Computed values

GGA-PBEsol run on rock salt Al0.75Sc0.25N with C on 4.17% of the anion sites and O on 4.17% of the anion sites, zero pressure, one Al36Sc12C2N44O2 SQS (remark: not checked against measurements) finished: lattice constant a = 4.181 Å
DFT-LDA run on polar o-phase ZrO2 (Pca21, No. 29) with S at an anion-site fraction of 1.56%, variable-cell relaxation to zero stress, Zr32O63S supercell (remark: not checked against measurements) finished: lattice constant a = 5.231 Å, lattice constant b = 5.034 Å, lattice constant c = 5.035 Å